Relaxed structures from a DFT study of the reaction O-H* + O-Ga(NMe2)2* → (O)2Ga(NMe2)* + HNMe2 (later ligand exchange; following O-H* + Ga(NMe2)3 → O-Ga(NMe2)2* + HNMe2; the grafted Ga is bonded to one O and one OH of the surface) on hydroxylated β-Ga2O3(010), with 5.8 terminal OH and 5.8 bridging OH per nm²

They can include metastable forms and reference structures, such as a clean host or a free molecule. Learned potentials proposed many of the starting structures, and made any amorphous part.

A slab (C2Ga49H36NO88), relaxed in r2SCAN+rVV10 with the first 64 atoms held:
176
Lattice="11.595 0 0 -2.9132 11.8541 0 0 0 27.5" pbc="T T F"
H 0.086 2.013 6
H 5.876 2.017 6.003
H 3.481 5.823 6.08
H 9.279 5.826 6.08
H 0.776 6.104 6.14
H 6.575 6.106 6.142
H 3.143 9.469 6.338
H 8.938 9.467 6.337
O 2.661 6.245 6.366
O 8.458 6.245 6.366
O -0.102 5.953 6.536
O 5.697 5.956 6.538
O 2.764 10.25 6.752
O 8.56 10.249 6.75
O -0.211 1.915 6.909
O 5.583 1.913 6.912
H -0.789 7.461 7.334
H 5.008 7.463 7.335
H 4.661 0.448 7.402
H 10.461 0.448 7.402
H -1.98 11.414 7.382
H 3.818 11.414 7.382
H 4.384 3.201 7.571
H 10.173 3.206 7.567
Ga 0.117 4.928 8.009
Ga 5.914 4.929 8.009
Ga 2.827 6.977 7.999
Ga 8.624 6.977 8
O 1.466 0.061 8.066
O 7.262 0.062 8.067
O -1.32 7.886 8.054
O 4.476 7.888 8.054
O 1.3 11.826 8.138
O 7.098 11.827 8.137
O 1.547 3.789 8.156
O 7.344 3.789 8.156
O 4.306 3.982 8.152
O 10.102 3.982 8.155
O 1.374 8.075 8.206
O 7.172 8.075 8.206
Ga 1.709 9.922 8.244
Ga 7.506 9.922 8.244
Ga 1.116 1.959 8.26
Ga 6.912 1.959 8.261
Ga 2.921 4.041 9.534
Ga 8.717 4.042 9.535
Ga 4.236 1.048 9.644
Ga 10.034 1.049 9.644
O 2.686 2.036 9.598
O 8.483 2.036 9.598
O 0.06 5.902 9.586
O 5.857 5.903 9.587
O 2.857 5.961 9.554
O 8.654 5.961 9.554
Ga -0.03 7.827 9.558
Ga 5.768 7.827 9.558
O 0.17 9.834 9.603
O 5.967 9.835 9.604
Ga -1.381 10.825 9.586
Ga 4.416 10.825 9.586
O 2.834 9.941 9.747
O 8.632 9.941 9.747
O 0.026 1.931 9.768
O 5.823 1.93 9.769
O 9.958 3.992 11.042
O -1.3 7.867 11.036
O 4.509 7.884 11.042
O 7.345 3.848 11.124
O 1.536 3.862 11.138
O 4.145 3.978 11.051
Ga 5.761 4.829 11.062
Ga -0.032 4.871 11.11
Ga 2.899 7.013 11.064
Ga 8.692 6.981 11.098
O 1.325 8.012 11.132
O 7.132 8.005 11.143
O 10.073 0.039 11.182
O 4.267 0.054 11.188
Ga 1.319 1.878 11.218
Ga 7.134 1.867 11.211
Ga 1.542 9.995 11.203
Ga 7.356 9.984 11.214
O -1.402 11.821 11.153
O 4.402 11.81 11.155
Ga 8.8 4.037 12.545
O 8.575 2.052 12.647
Ga 2.958 4.065 12.558
O 0.04 5.91 12.637
O 5.848 5.894 12.563
O 2.814 5.975 12.584
O 8.616 5.95 12.628
Ga -0.14 7.821 12.553
Ga 5.688 7.805 12.562
O 0.093 9.805 12.629
Ga 4.332 1.092 12.716
Ga 10.149 1.051 12.727
O 0.16 1.923 12.735
O 5.959 1.926 12.719
O 2.754 2.089 12.665
O 5.906 9.778 12.654
O 2.718 9.937 12.723
O 8.515 9.94 12.745
Ga -1.473 10.822 12.71
Ga 4.339 10.792 12.698
O 4.251 4.028 14.004
O 10.094 3.992 14.004
O 4.414 7.834 14.024
O -1.427 7.871 14.018
O 7.392 3.871 14.129
Ga 5.853 4.883 14.079
Ga 2.819 6.968 14.129
O 1.274 7.969 14.132
O 10.068 0.003 14.24
O 4.274 0.065 14.235
Ga 7.17 1.858 14.23
O 1.58 3.956 14.226
Ga 0.027 4.99 14.249
Ga 8.635 6.885 14.234
O 7.087 7.916 14.204
Ga 7.273 9.926 14.24
Ga 1.474 10.002 14.199
O 4.357 11.802 14.248
Ga 1.383 1.924 14.252
O -1.442 11.85 14.251
Ga 8.898 3.935 15.424
Ga -0.211 7.915 15.444
Ga 3.16 4.014 15.518
Ga 5.538 7.831 15.534
O 0.08 9.762 15.521
O 0 1.947 15.64
O 5.793 1.983 15.619
O 8.538 2.107 15.603
O 2.757 2.174 15.626
O 5.918 5.922 15.61
O 5.864 9.685 15.586
O 8.722 5.8 15.748
O 2.819 5.922 15.682
O 2.753 9.888 15.719
Ga 4.187 1.041 15.814
Ga 9.988 0.996 15.793
O -0.064 6.037 15.783
O 8.569 9.902 15.783
Ga -1.375 10.838 15.8
Ga 4.408 10.779 15.798
H -0.059 2.746 16.188
H 5.752 2.757 16.209
H 5.444 5.443 16.333
H 3.363 6.42 16.36
H 2.219 10.309 16.435
H 8.029 10.36 16.476
O 10.165 3.926 16.903
O 4.488 4.055 16.866
O 4.473 7.512 17.02
O -1.259 7.885 17.03
H -2.044 8.449 17.029
Ga 10.077 5.955 17.116
O 4.46 0.004 17.267
O 10.226 0.001 17.282
O 4.562 11.522 17.428
O -1.202 11.586 17.423
H 4.133 8.297 17.457
H 0.889 0.143 17.715
H 6.642 0.068 17.71
H 9.872 3.484 17.708
H 0.683 11.694 17.685
H 6.438 11.676 17.672
H 4.191 4.071 17.779
H 8.387 4.212 18.857
N 9.635 5.911 18.91
H -0.894 7.65 19.396
C 9.063 4.743 19.536
H 9.81 4.025 19.924
C -1.31 6.769 19.88
H 8.45 5.04 20.397
H -0.496 6.258 20.421
H 9.563 7.109 20.637

A slab (C2Ga49H36NO88), relaxed in r2SCAN+rVV10 with the first 64 atoms held:
176
Lattice="11.595 0 0 -2.9132 11.8541 0 0 0 27.5" pbc="T T F"
H 0.086 2.013 6
H 5.876 2.017 6.003
H 3.481 5.823 6.08
H 9.279 5.826 6.08
H 0.776 6.104 6.14
H 6.575 6.106 6.142
H 3.143 9.469 6.338
H 8.938 9.467 6.337
O 2.661 6.245 6.366
O 8.458 6.245 6.366
O -0.102 5.953 6.536
O 5.697 5.956 6.538
O 2.764 10.25 6.752
O 8.56 10.249 6.75
O -0.211 1.915 6.909
O 5.583 1.913 6.912
H -0.789 7.461 7.334
H 5.008 7.463 7.335
H 4.661 0.448 7.402
H 10.461 0.448 7.402
H -1.98 11.414 7.382
H 3.818 11.414 7.382
H 4.384 3.201 7.571
H 10.173 3.206 7.567
Ga 0.117 4.928 8.009
Ga 5.914 4.929 8.009
Ga 2.827 6.977 7.999
Ga 8.624 6.977 8
O 1.466 0.061 8.066
O 7.262 0.062 8.067
O -1.32 7.886 8.054
O 4.476 7.888 8.054
O 1.3 11.826 8.138
O 7.098 11.827 8.137
O 1.547 3.789 8.156
O 7.344 3.789 8.156
O 4.306 3.982 8.152
O 10.102 3.982 8.155
O 1.374 8.075 8.206
O 7.172 8.075 8.206
Ga 1.709 9.922 8.244
Ga 7.506 9.922 8.244
Ga 1.116 1.959 8.26
Ga 6.912 1.959 8.261
Ga 2.921 4.041 9.534
Ga 8.717 4.042 9.535
Ga 4.236 1.048 9.644
Ga 10.034 1.049 9.644
O 2.686 2.036 9.598
O 8.483 2.036 9.598
O 0.06 5.902 9.586
O 5.857 5.903 9.587
O 2.857 5.961 9.554
O 8.654 5.961 9.554
Ga -0.03 7.827 9.558
Ga 5.768 7.827 9.558
O 0.17 9.834 9.603
O 5.967 9.835 9.604
Ga -1.381 10.825 9.586
Ga 4.416 10.825 9.586
O 2.834 9.941 9.747
O 8.632 9.941 9.747
O 0.026 1.931 9.768
O 5.823 1.93 9.769
O 9.957 3.993 11.042
O -1.299 7.867 11.041
O 4.51 7.883 11.043
O 1.535 3.86 11.137
O 7.345 3.85 11.125
O 4.145 3.975 11.051
Ga 5.76 4.829 11.062
Ga -0.032 4.87 11.108
Ga 2.9 7.014 11.064
Ga 8.692 6.981 11.097
O 1.325 8.011 11.134
O 7.132 8.005 11.141
O 10.073 0.041 11.183
O 4.268 0.052 11.187
Ga 1.319 1.877 11.218
Ga 7.134 1.867 11.212
Ga 1.542 9.992 11.203
Ga 7.355 9.985 11.212
O -1.4 11.821 11.152
O 4.401 11.81 11.155
Ga 8.796 4.041 12.546
O 8.572 2.053 12.645
Ga 2.958 4.062 12.558
O 0.04 5.909 12.633
O 5.848 5.891 12.563
O 2.816 5.971 12.582
O 8.623 5.957 12.632
Ga -0.142 7.821 12.562
Ga 5.692 7.803 12.563
O 0.094 9.802 12.63
Ga 4.335 1.092 12.714
Ga 10.147 1.055 12.728
O 0.161 1.921 12.734
O 5.96 1.929 12.721
O 2.756 2.086 12.664
O 5.905 9.78 12.651
O 2.718 9.937 12.725
O 8.517 9.936 12.74
Ga -1.472 10.82 12.707
Ga 4.338 10.794 12.698
O 4.253 4.026 14.006
O 10.091 3.979 13.997
O 4.416 7.831 14.024
O 7.395 3.873 14.135
Ga 5.856 4.884 14.081
Ga 2.828 6.958 14.128
O -1.408 7.872 14.052
O 1.288 7.965 14.139
O 10.065 0.007 14.241
O 4.274 0.065 14.232
Ga 7.173 1.859 14.234
O 1.585 3.95 14.217
Ga 0.025 4.973 14.234
Ga 8.64 6.904 14.233
O 7.08 7.915 14.19
Ga 7.266 9.929 14.231
Ga 1.475 10.005 14.2
O -1.442 11.848 14.249
O 4.356 11.803 14.249
Ga 1.383 1.922 14.25
Ga 8.906 3.939 15.426
Ga 3.161 4.01 15.517
Ga 5.539 7.831 15.535
Ga -0.161 7.899 15.463
O 0.079 9.76 15.513
O 0.002 1.946 15.638
O 5.795 1.976 15.627
O 8.542 2.109 15.604
O 2.753 2.17 15.631
O 5.921 5.923 15.614
O 5.862 9.685 15.587
O 8.727 5.815 15.739
O 2.816 5.916 15.684
O 2.75 9.895 15.725
O 8.566 9.872 15.737
Ga 4.186 1.038 15.81
Ga 9.99 0.993 15.801
O -0.08 6.004 15.763
Ga -1.391 10.814 15.782
Ga 4.408 10.781 15.801
H -0.04 2.728 16.21
H 5.744 2.756 16.208
H 5.446 5.446 16.336
H 3.363 6.415 16.361
H 2.214 10.317 16.44
H 8.034 10.273 16.463
O 10.159 3.924 16.924
O 4.491 4.052 16.864
O 4.465 7.507 17.015
Ga 10.063 5.96 17.109
O -0.945 7.812 17.184
O 4.428 0.001 17.267
O 10.233 0.013 17.295
H 4.112 8.29 17.446
O -1.247 11.475 17.449
O 4.566 11.531 17.428
H -1.502 8.503 17.557
H 0.841 0.032 17.737
H 6.653 0.091 17.708
H 9.812 3.502 17.719
H 0.646 11.68 17.67
H 6.445 11.689 17.686
H 4.196 4.045 17.778
H 7.761 4.642 18.286
N 9.312 5.96 18.806
C 8.356 4.938 19.156
H 8.806 4.026 19.598
H -0.861 7.23 19.674
H 7.646 5.317 19.904
C -1.584 6.468 19.966
H -1.04 5.684 20.52
H 9.306 6.927 20.673

A slab (C2Ga49H36NO88), relaxed in r2SCAN+rVV10 with the first 64 atoms held:
176
Lattice="11.595 0 0 -2.9132 11.8541 0 0 0 27.5" pbc="T T F"
H 0.086 2.013 6
H 5.876 2.017 6.003
H 3.481 5.823 6.08
H 9.279 5.826 6.08
H 0.776 6.104 6.14
H 6.575 6.106 6.142
H 3.143 9.469 6.338
H 8.938 9.467 6.337
O 2.661 6.245 6.366
O 8.458 6.245 6.366
O -0.102 5.953 6.536
O 5.697 5.956 6.538
O 2.764 10.25 6.752
O 8.56 10.249 6.75
O -0.211 1.915 6.909
O 5.583 1.913 6.912
H -0.789 7.461 7.334
H 5.008 7.463 7.335
H 4.661 0.448 7.402
H 10.461 0.448 7.402
H -1.98 11.414 7.382
H 3.818 11.414 7.382
H 4.384 3.201 7.571
H 10.173 3.206 7.567
Ga 0.117 4.928 8.009
Ga 5.914 4.929 8.009
Ga 2.827 6.977 7.999
Ga 8.624 6.977 8
O 1.466 0.061 8.066
O 7.262 0.062 8.067
O -1.32 7.886 8.054
O 4.476 7.888 8.054
O 1.3 11.826 8.138
O 7.098 11.827 8.137
O 1.547 3.789 8.156
O 7.344 3.789 8.156
O 4.306 3.982 8.152
O 10.102 3.982 8.155
O 1.374 8.075 8.206
O 7.172 8.075 8.206
Ga 1.709 9.922 8.244
Ga 7.506 9.922 8.244
Ga 1.116 1.959 8.26
Ga 6.912 1.959 8.261
Ga 2.921 4.041 9.534
Ga 8.717 4.042 9.535
Ga 4.236 1.048 9.644
Ga 10.034 1.049 9.644
O 2.686 2.036 9.598
O 8.483 2.036 9.598
O 0.06 5.902 9.586
O 5.857 5.903 9.587
O 2.857 5.961 9.554
O 8.654 5.961 9.554
Ga -0.03 7.827 9.558
Ga 5.768 7.827 9.558
O 0.17 9.834 9.603
O 5.967 9.835 9.604
Ga -1.381 10.825 9.586
Ga 4.416 10.825 9.586
O 2.834 9.941 9.747
O 8.632 9.941 9.747
O 0.026 1.931 9.768
O 5.823 1.93 9.769
O 9.957 3.993 11.042
O -1.299 7.868 11.042
O 4.51 7.883 11.043
O 7.345 3.85 11.125
O 1.535 3.86 11.137
O 4.145 3.975 11.051
Ga 5.76 4.829 11.062
Ga -0.032 4.87 11.108
Ga 2.899 7.014 11.064
Ga 8.692 6.981 11.097
O 1.325 8.011 11.134
O 7.132 8.005 11.141
O 10.073 0.041 11.183
O 4.268 0.052 11.187
Ga 1.319 1.877 11.218
Ga 7.134 1.867 11.212
Ga 1.542 9.993 11.204
Ga 7.356 9.986 11.212
O -1.4 11.821 11.153
O 4.401 11.811 11.155
Ga 8.797 4.04 12.546
O 8.572 2.053 12.646
Ga 2.959 4.061 12.558
O 0.04 5.91 12.633
O 5.849 5.891 12.563
O 2.816 5.971 12.582
O 8.624 5.956 12.631
Ga -0.142 7.821 12.561
Ga 5.692 7.804 12.562
O 0.094 9.802 12.63
Ga 4.335 1.092 12.714
Ga 10.147 1.054 12.728
O 0.162 1.921 12.735
O 5.96 1.928 12.721
O 2.756 2.086 12.664
O 5.904 9.78 12.651
O 2.718 9.938 12.725
O 8.517 9.936 12.74
Ga -1.473 10.82 12.707
Ga 4.338 10.794 12.699
O 4.254 4.027 14.006
O 10.092 3.979 13.997
O 4.416 7.831 14.023
O 7.395 3.873 14.135
Ga 5.856 4.885 14.081
Ga 2.827 6.958 14.128
O -1.409 7.872 14.052
O 1.288 7.965 14.138
O 10.064 0.006 14.241
O 4.274 0.065 14.233
Ga 7.174 1.86 14.234
O 1.585 3.95 14.217
Ga 0.026 4.974 14.234
Ga 8.639 6.903 14.232
O 7.08 7.915 14.191
Ga 7.267 9.928 14.232
Ga 1.475 10.004 14.2
O -1.442 11.848 14.249
O 4.357 11.803 14.25
Ga 1.383 1.922 14.251
Ga 8.907 3.939 15.426
Ga 3.161 4.011 15.517
Ga 5.538 7.83 15.534
Ga -0.162 7.899 15.463
O 0.079 9.759 15.515
O 0.002 1.946 15.639
O 5.796 1.976 15.628
O 8.543 2.11 15.606
O 2.754 2.171 15.631
O 5.921 5.923 15.615
O 5.861 9.684 15.587
O 8.727 5.815 15.739
O 2.817 5.916 15.684
O 2.75 9.894 15.726
O 8.565 9.874 15.739
Ga 4.187 1.038 15.81
Ga 9.99 0.993 15.801
O -0.08 6.006 15.762
Ga -1.391 10.814 15.783
Ga 4.408 10.781 15.801
H -0.042 2.729 16.209
H 5.745 2.756 16.21
H 5.445 5.444 16.335
H 3.365 6.418 16.359
H 2.214 10.318 16.44
H 8.033 10.278 16.463
O 10.164 3.926 16.923
O 4.492 4.053 16.864
O 4.46 7.507 17.013
Ga 10.061 5.961 17.108
O -0.952 7.812 17.184
O 4.43 0.001 17.267
O 10.232 0.01 17.294
H 4.097 8.291 17.433
O -1.244 11.477 17.449
O 4.564 11.526 17.43
H -1.514 8.498 17.555
H 0.845 0.037 17.737
H 6.652 0.089 17.708
H 9.815 3.507 17.719
H 0.647 11.68 17.669
H 6.444 11.686 17.684
H 4.198 4.055 17.778
H 7.759 4.64 18.276
N 9.307 5.957 18.806
C 8.36 4.924 19.147
H 8.82 4.005 19.566
H -0.861 7.215 19.686
H 7.657 5.283 19.91
C -1.567 6.433 19.966
H -1 5.637 20.481
H 9.334 6.856 20.706

A slab (C2Ga49H36NO88), relaxed in r2SCAN+rVV10 with the first 64 atoms held:
176
Lattice="11.595 0 0 -2.9132 11.8541 0 0 0 27.5" pbc="T T F"
H 0.086 2.013 6
H 5.876 2.017 6.003
H 3.481 5.823 6.08
H 9.279 5.826 6.08
H 0.776 6.104 6.14
H 6.575 6.106 6.142
H 3.143 9.469 6.338
H 8.938 9.467 6.337
O 2.661 6.245 6.366
O 8.458 6.245 6.366
O -0.102 5.953 6.536
O 5.697 5.956 6.538
O 2.764 10.25 6.752
O 8.56 10.249 6.75
O -0.211 1.915 6.909
O 5.583 1.913 6.912
H -0.789 7.461 7.334
H 5.008 7.463 7.335
H 4.661 0.448 7.402
H 10.461 0.448 7.402
H -1.98 11.414 7.382
H 3.818 11.414 7.382
H 4.384 3.201 7.571
H 10.173 3.206 7.567
Ga 0.117 4.928 8.009
Ga 5.914 4.929 8.009
Ga 2.827 6.977 7.999
Ga 8.624 6.977 8
O 1.466 0.061 8.066
O 7.262 0.062 8.067
O -1.32 7.886 8.054
O 4.476 7.888 8.054
O 1.3 11.826 8.138
O 7.098 11.827 8.137
O 1.547 3.789 8.156
O 7.344 3.789 8.156
O 4.306 3.982 8.152
O 10.102 3.982 8.155
O 1.374 8.075 8.206
O 7.172 8.075 8.206
Ga 1.709 9.922 8.244
Ga 7.506 9.922 8.244
Ga 1.116 1.959 8.26
Ga 6.912 1.959 8.261
Ga 2.921 4.041 9.534
Ga 8.717 4.042 9.535
Ga 4.236 1.048 9.644
Ga 10.034 1.049 9.644
O 2.686 2.036 9.598
O 8.483 2.036 9.598
O 0.06 5.902 9.586
O 5.857 5.903 9.587
O 2.857 5.961 9.554
O 8.654 5.961 9.554
Ga -0.03 7.827 9.558
Ga 5.768 7.827 9.558
O 0.17 9.834 9.603
O 5.967 9.835 9.604
Ga -1.381 10.825 9.586
Ga 4.416 10.825 9.586
O 2.834 9.941 9.747
O 8.632 9.941 9.747
O 0.026 1.931 9.768
O 5.823 1.93 9.769
O 4.151 3.98 11.049
O 9.959 3.976 11.044
O -1.295 7.888 11.036
O 4.507 7.887 11.041
O 7.341 3.844 11.133
O 1.54 3.85 11.133
Ga 5.765 4.84 11.074
Ga -0.032 4.857 11.096
Ga 2.9 7.009 11.066
Ga 8.695 7.007 11.062
O 1.331 8.016 11.135
O 7.128 8.019 11.143
O 4.268 0.047 11.186
O 10.074 0.047 11.188
Ga 1.324 1.874 11.215
Ga 7.124 1.87 11.22
Ga 1.549 9.993 11.214
Ga 7.345 9.993 11.213
O -1.406 11.817 11.153
O 4.398 11.817 11.154
Ga 8.806 4.035 12.557
Ga 2.973 4.052 12.559
O 0.042 5.909 12.603
O 5.849 5.907 12.575
O 2.825 5.967 12.583
O 8.618 5.951 12.565
Ga -0.128 7.819 12.559
Ga 5.668 7.828 12.571
O 0.092 9.804 12.645
Ga 10.147 1.047 12.738
Ga 4.344 1.058 12.731
O 0.163 1.915 12.745
O 5.967 1.898 12.743
O 2.768 2.061 12.657
O 8.579 2.052 12.663
O 5.887 9.815 12.653
O 2.707 9.957 12.75
Ga -1.477 10.81 12.703
Ga 4.317 10.824 12.713
O 8.496 9.955 12.755
O 4.281 4 14.001
O 10.111 3.994 14.019
O -1.429 7.886 14.011
O 4.383 7.863 14.025
O 7.402 3.865 14.138
Ga 5.869 4.889 14.09
Ga 2.805 6.962 14.125
Ga 8.591 6.973 14.092
O 1.264 7.964 14.132
Ga 1.402 1.916 14.227
O 1.624 3.932 14.162
Ga 0.073 4.976 14.207
O 7.033 7.965 14.155
Ga 1.445 9.954 14.239
Ga 7.234 9.96 14.24
O -1.424 11.827 14.249
O 4.26 0.03 14.259
O 10.083 0.043 14.285
Ga 7.211 1.892 14.257
O 4.38 11.833 14.273
Ga 3.164 4.008 15.496
Ga 8.953 4.031 15.464
O 8.511 5.877 15.546
Ga -0.262 7.767 15.49
Ga 5.496 7.845 15.543
O 2.762 2.163 15.623
O 5.841 5.942 15.614
O 0.037 9.646 15.605
O 5.849 9.694 15.605
O 0.077 2.032 15.727
O 5.835 1.954 15.667
O 8.622 2.199 15.654
O 2.834 5.903 15.666
O -0.009 5.961 15.722
Ga 4.204 1.042 15.81
Ga 10.052 1.07 15.837
O 2.742 9.916 15.758
O 8.555 9.871 15.8
Ga -1.378 10.796 15.782
Ga 4.405 10.805 15.817
H 5.748 2.754 16.219
H 5.372 5.459 16.335
H 3.36 6.412 16.352
H 0.642 1.766 16.475
H 2.204 10.337 16.471
H 8.007 10.365 16.466
O 4.482 4.028 16.859
H -0.868 4.793 16.858
O 4.404 7.539 17.021
H -2.085 8.539 16.958
O -1.477 7.785 17.056
O 9.84 4.505 17.191
O 4.387 -0.001 17.275
Ga 9.04 6.261 17.285
O -1.357 11.771 17.312
O 7.359 11.845 17.279
H 3.975 8.324 17.373
O 4.611 11.556 17.438
H 6.747 0.201 17.713
H -2.228 11.745 17.736
H 0.608 11.727 17.693
H 6.479 11.696 17.674
H 4.179 4.001 17.77
H 6.879 4.708 18.252
N 7.72 6.622 18.475
C 6.815 5.58 18.909
H 5.777 5.942 18.881
H 8.37 8.561 18.965
C 7.686 7.79 19.327
H 6.676 8.222 19.341
H 7.028 5.238 19.933
H 7.965 7.563 20.367
